{"formula": "cubic In₃CaGe₄", "sg": "Im3̄m, No. 229", "xc": "r²SCAN", "density [g/cm³]": 6.27, "energy above competing phases [meV/atom]": 296, "cohesive energy [eV/atom]": 3.03, "states at Fermi level [per eV per atom]": 0.44}
{"formula": "tetragonal MgCu₂GeSe₄", "sg": "I4̄, No. 82", "xc": "r²SCAN+rVV10", "density [g/cm³]": 5.02, "energy above competing phases [meV/atom]": 31, "cohesive energy [eV/atom]": 3.68}
{"formula": "tetragonal VRuAlO₅", "sg": "P4/nmm, No. 129", "xc": "r²SCAN+U", "density [g/cm³]": 4.39, "energy above competing phases [meV/atom]": 250}
{"formula": "rhombohedral TaCO₄", "sg": "R3̄, No. 148", "xc": "r²SCAN", "density [g/cm³]": 4.74, "energy above competing phases [meV/atom]": 40, "cohesive energy [eV/atom]": 6.76}
{"formula": "monoclinic HfCaGe₂", "sg": "P2₁/m, No. 11", "xc": "r²SCAN", "density [g/cm³]": 7.31, "energy above competing phases [meV/atom]": 168, "cohesive energy [eV/atom]": 4.61, "states at Fermi level [per eV per atom]": 0.45}
{"formula": "tetragonal NiV₂H₆", "sg": "I4/mmm, No. 139", "xc": "PBEsol", "density [g/cm³]": 5.22, "energy above competing phases [meV/atom]": 65, "states at Fermi level [per eV per atom]": 0.58}
{"formula": "marcasite-type MnSb2", "sg": "Pnnm", "xc": "PBEsol", "density [g/cm³]": 7.97, "energy above competing phases [meV/atom]": 5, "states at Fermi level [per eV per atom]": 0.74}
{"formula": "tetragonal PtPdFe", "sg": "I4mm, No. 107", "xc": "r²SCAN", "density [g/cm³]": 13.87, "energy above competing phases [meV/atom]": 10, "cohesive energy [eV/atom]": 5.06, "states at Fermi level [per eV per atom]": 0.58}